Computed values

antiparallel bilayer of GaS in AbbA CbbC stacking, registry given bottom first, anions in caps; rev-vdW-DF2 (remark: not checked against measurements; sensitive to the choice of valence shells); energy relative to AbbA BaaB stacking -0.61 meV per unit cell; interlayer spacing between the facing atomic planes 3.101 Å